{"formula": "NbMoPt6", "sg": "P4/mmm", "case": "-1.5% biaxial strain in the (001) plane, other dimensions held", "xc": "r2SCAN meta-GGA", "DOS near EF (about ±0.2 eV) [states/eV per atom]": 0.684, "spin polarisation in the vicinity of the Fermi level [%]": 68.93, "maximum spin magnetic moment on a single atom [μ_B]": 1.829}
{"formula": "Ga3Te4", "sg": "C2/m", "xc": "DFT-LDA", "DOS near EF (about ±0.2 eV) [states/eV per atom]": 0.250}
{"formula": "CdGa2ZnBa", "sg": "I-4m2", "xc": "SOGGA", "DOS near EF (about ±0.2 eV) [states/eV per atom]": 0.405}
{"formula": "rock-salt CdTe", "sg": "Fm-3m", "case": "under uniaxial strain of +1.6% in the [001] direction, other dimensions fixed", "xc": "HSE06 hybrid DFT", "DOS near EF (about ±0.2 eV) [states/eV per atom]": 0.325, "mean Fermi speed [10⁵ m/s]": 5.100, "strain-induced change in total energy [meV atom⁻¹]": 1.363, "uniaxial stress (+ tensile, − compressive) [GPa]": 1.328}
{"formula": "RhNi3Al4", "sg": "P4/mmm", "xc": "mBEEF", "DOS near EF (about ±0.2 eV) [states/eV per atom]": 0.482}
{"formula": "TiW2Al5", "sg": "P4/mmm", "xc": "HSE06 hybrid DFT", "DOS near EF (about ±0.2 eV) [states/eV per atom]": 0.324}
{"formula": "CdIr4Ca2Si3", "sg": "P-4m2", "xc": "TPSS", "DOS near EF (about ±0.2 eV) [states/eV per atom]": 0.322}
{"formula": "Nb3TiCN3", "sg": "R3m", "case": "biaxial ε∥ = -1.5%, (10-10) plane", "xc": "rev-vdW-DF2", "DOS near EF (about ±0.2 eV) [states/eV per atom]": 0.355}
{"formula": "Ge3Si6C", "sg": "R3m", "case": "biaxial ε∥ = +2%, (0001) plane", "xc": "DFT-LDA", "DOS near EF (about ±0.2 eV) [states/eV per atom]": 0.058}
{"formula": "Al3CuAg2", "sg": "P4/mmm", "case": "same cell size and shape as Rh2CuAl3", "xc": "DFT-LDA", "DOS near EF (about ±0.2 eV) [states/eV per atom]": 0.277}
{"formula": "Fe2Pd7", "sg": "P-31m", "xc": "OFR2", "DOS near EF (about ±0.2 eV) [states/eV per atom]": 0.824, "spin polarisation in the vicinity of the Fermi level [%]": -55.04, "maximum spin magnetic moment on a single atom [μ_B]": 3.221}
{"formula": "FeRh", "sg": "I41/amd", "xc": "optPBE-vdW", "DOS near EF (about ±0.2 eV) [states/eV per atom]": 1.414, "mean Fermi speed [10⁵ m/s]": 2.424, "spin polarisation in the vicinity of the Fermi level [%]": 14.82, "maximum spin magnetic moment on a single atom [μ_B]": 2.620, "measured": "FeRh (CsCl type, Pm-3m): ordered moment = 3.17 μB (for Fe, ferromagnetic state above 320 K, near-equiatomic)"}
{"formula": "Al3Ag2", "sg": "I4/mmm", "xc": "DFT (PBEsol)", "DOS near EF (about ±0.2 eV) [states/eV per atom]": 0.242}
{"formula": "In2Ni3PdZr2", "sg": "P-4m2", "xc": "LAK", "DOS near EF (about ±0.2 eV) [states/eV per atom]": 0.714}
{"formula": "Cr2Y2Si3", "sg": "C2/m", "xc": "revTPSS", "DOS near EF (about ±0.2 eV) [states/eV per atom]": 0.664}
{"formula": "PbSnZnSe3", "sg": "I4mm", "case": "at 3 GPa", "xc": "HSE06 hybrid DFT", "remark": "doubtful: the average over energy may be far from the value at the Fermi level itself, and can even change the other way", "DOS near EF (about ±0.2 eV) [states/eV per atom]": 0.067}
{"formula": "YScAl6", "sg": "P4/mmm", "xc": "N12", "DOS near EF (about ±0.2 eV) [states/eV per atom]": 0.331}
{"formula": "Pb3Pd2RuMg3", "sg": "P-62m", "case": "same cell size and shape as Mg3RuPd2Sn3", "xc": "HSE06 hybrid DFT", "DOS near EF (about ±0.2 eV) [states/eV per atom]": 0.344}
{"formula": "Al5Ni2Ti", "sg": "P2/m", "xc": "r2SCAN+rVV10", "DOS near EF (about ±0.2 eV) [states/eV per atom]": 0.547}
{"formula": "MnFe", "sg": "R-3m", "xc": "LDA (VWN)", "remark": "not the ground state; doubtful", "DOS near EF (about ±0.2 eV) [states/eV per atom]": 1.656, "mean Fermi speed [10⁵ m/s]": 3.103}
{"formula": "Ni4CoPd2", "sg": "Imm2", "case": "same cell size and shape as Fe2CoNi4", "xc": "HSE12s", "DOS near EF (about ±0.2 eV) [states/eV per atom]": 0.283, "spin polarisation in the vicinity of the Fermi level [%]": -27.52, "maximum spin magnetic moment on a single atom [μ_B]": 2.402}
{"formula": "Mo3Rh", "sg": "Pm-3n", "xc": "DFT-LDA", "DOS near EF (about ±0.2 eV) [states/eV per atom]": 1.291}
{"formula": "InCuLi2", "sg": "F-43m", "case": "same cell size and shape as Li2AgIn", "xc": "WC", "DOS near EF (about ±0.2 eV) [states/eV per atom]": 0.354, "mean Fermi speed [10⁵ m/s]": 9.347}
{"formula": "Ti4GeC2P", "sg": "P-6m2", "case": "uniaxial strain ∥ [11-20]: +0.5%", "xc": "DFT (PBEsol)", "DOS near EF (about ±0.2 eV) [states/eV per atom]": 0.385, "strain-induced change in total energy [meV atom⁻¹]": 0.263, "uniaxial stress (+ tensile, − compressive) [GPa]": 1.308}
{"formula": "CoIrSi4", "sg": "P4/mmm", "xc": "WC", "DOS near EF (about ±0.2 eV) [states/eV per atom]": 0.334}
{"formula": "Co5Al", "sg": "P4/mmm", "xc": "HSE06 hybrid DFT", "DOS near EF (about ±0.2 eV) [states/eV per atom]": 0.372, "spin polarisation in the vicinity of the Fermi level [%]": -39.12, "maximum spin magnetic moment on a single atom [μ_B]": 2.225}
{"formula": "Zr2HgGa", "sg": "P4/mmm", "xc": "HSE06 hybrid DFT", "DOS near EF (about ±0.2 eV) [states/eV per atom]": 0.472, "mean Fermi speed [10⁵ m/s]": 6.373}
{"formula": "Ir3Cr", "sg": "Pm-3m", "case": "uniaxial strain ∥ [111]: +0.75%", "xc": "WC", "DOS near EF (about ±0.2 eV) [states/eV per atom]": 0.733, "mean Fermi speed [10⁵ m/s]": 5.649, "spin polarisation in the vicinity of the Fermi level [%]": 40.30, "maximum spin magnetic moment on a single atom [μ_B]": 1.652}
{"formula": "Fe4Au2Pd", "sg": "Cmmm", "xc": "r2SCAN meta-GGA", "DOS near EF (about ±0.2 eV) [states/eV per atom]": 0.697, "spin polarisation in the vicinity of the Fermi level [%]": -64.20, "maximum spin magnetic moment on a single atom [μ_B]": 2.932}
{"formula": "AlFeMnMo", "sg": "F-43m", "xc": "TM", "DOS near EF (about ±0.2 eV) [states/eV per atom]": 0.373, "mean Fermi speed [10⁵ m/s]": 1.993}
{"formula": "RuRh4", "sg": "R-3m", "case": "same cell size and shape as Rh4Ni", "xc": "HSEsol", "DOS near EF (about ±0.2 eV) [states/eV per atom]": 0.831}
{"formula": "Rh", "sg": "Fm-3m", "case": "uniaxial strain ∥ [111]: -1.2%", "xc": "DFT-LDA", "DOS near EF (about ±0.2 eV) [states/eV per atom]": 1.230, "mean Fermi speed [10⁵ m/s]": 6.418, "strain-induced change in total energy [meV atom⁻¹]": 3.381, "uniaxial stress (+ tensile, − compressive) [GPa]": -6.914}